Q: What does DFT (PBEsol) give for the (10-10) surface plane of Hf2CH [R-3m, no. 166] (4.7 Å film)?
A: The theoretical band gap is 0.00 eV.

Q: What does HSE06@PBE give for AgTaO3 [R-3c]?
A: The theoretical band gap is 3.74 eV.